{"compound": "hexagonal MnHf6AsP", "space_group": "P-6, No. 174", "method": "MS-B86bl", "remark": "doubtful: it includes the strain energy of another functional's geometry", "energy of mixing from Hf6MnAs2 and Hf6MnP2 in the P-62m structure [meV/atom]": -1.223}